Calculated properties

rev-vdW-DF2 predicts that the band of the bend of OH bonded to two Zn (mixed with the bend of OH bonded to Ga and In; the lower in wavenumber of 2 such; one mode per cell) at the reacting site after the step O-SiH3* + H2O → O-SiH2(OH)* + H2 (earlier: SiH3(NiPr2) binds at O-H and loses NiPr2 as HNiPr2) on amorphous InGaZnO4 with 6.9 OH/nm² (supercell cross-section 1.2 nm²) (remark: not checked against measurements; one small patch, and a learned potential made the glass; the product may have lower forms) has an IR intensity per cell with the field normal to the surface of 7.6 km/mol.
PBE0-D3(BJ) on r2SCAN+rVV10 geometries gives one Ne atom in amorphous phase of MgSiO3 (remark: not checked against measurements; a learned potential made the glass; in some cells counted from a lower form of the glass) a solution energy E_sol at the lowest-energy site (gas-phase reference, negative = bound, median over 5 simulation cells) of 0.08 eV.
optB88-vdW//rev-vdW-DF2 gives the reaction Al(CH3)3* → Al(CH3)2* + CH3* on Al/Ir-terminated IrAl(110) precovered with 7.8 Cl per nm² (1.02 nm² cell) (remark: the same calculation in rev-vdW-DF2 missed its lab check on clean surfaces' barriers; the layer rearranges into a higher form than its reference, and a lower one may exist; it may split as it lands; only an estimate, as no saddle converged) a reaction barrier measured from the adsorbed reactant of 0.32 eV.
binary-encounter-Bethe (BEB) theory on G0W0 levels//ωB97X-D3(BJ) predicts that gaseous Cu(NEtMe) (name: (ethylmethylamido)copper) (remark: not checked against measurements) has an electron-impact TICS at 50 eV of 15.1 Å², an electron-impact TICS at 70 eV of 16.1 Å², an electron-impact TICS at 100 eV of 16.0 Å², an electron-impact TICS at 200 eV of 13.5 Å², an electron-impact TICS at 500 eV of 8.54 Å² and an electron-impact TICS at 1000 eV of 5.38 Å².
PBEsol predicts that Co substituting for Ni at the (011) twin boundary in MnP-type NiSi (one solute atom per 0.66 nm²) (remark: not checked against measurements) has a ΔE_seg for the lowest-energy segregation site, bulk NiSi substitutional reference (negative = attractive) of -0.02 eV.
RPBE at r2SCAN's lattice gives the P self-interstitial in zinc-blende gallium phosphide (charge 0, Cs symmetry, local vibrational mode: the 3rd highest of 3 found about its light atoms, mostly of atoms other than the defect's P, in a phonon gap) (remark: its lab check passed, but had no case like this) an ω_harm (64-site cell, 1 k-point) of 289 cm⁻¹.
r2SCAN+rVV10 gives the band of the O-H stretch of OH bonded to B and Hf (mixed with the O-H stretch of weakly hydrogen-bonded OH bonded to Si; one mode per cell) at the reacting site after the step B-O-H* + HfCl4 → B-O-HfCl3* + HCl (earlier: BCl3 binds at O-H and loses Cl as HCl, then H2O replaces the grafted group's Cl with OH, releasing HCl (twice)) on α-cristobalite SiO2(101) surface with 4.9 single silanol groups per nm² (supercell cross-section 1.6 nm²) (remark: the product may have lower forms) a mean length of the bonds involved in the stretch of 0.964 angstrom, a Cartesian spring constant between the bonded atoms along the internuclear axis of 48.3 eV/Å² and a relative contribution of the named vibration to the band of 58 %.
r2SCAN+rVV10 on r2SCAN geometries gives the recoil ejection of H from the surface of surface of amorphous HfO2, initially bare, with 10.0 HF per nm² added (H bonded to 1 surface F atom and 2.12 Å lower than the highest atom, initial velocity along the outward normal, 1.19 nm² supercell, T = 0 K) (remark: not checked against measurements; a learned potential made the glass) an E_removal (neutral H to infinite separation, unrelaxed) of 6.04 eV.